RbBiMnCl6 [P-31c]; r2SCAN+U+rVV10; volume per atom 31 Å3/atom
CsAg3F6 [P1]; r2SCAN; density-of-states mass of conduction electrons 4.4 m_e; effective conduction band density of states (300 K) 2.3e+20 cm⁻³; energy distance to the next-lowest conduction band with the same spin orientation 0.01 eV; valence-band hole effective mass 2.5 m_e; effective hole mass for density of states calculations 3.8 m_e; N_V (300 K) 1.9e+20 cm⁻³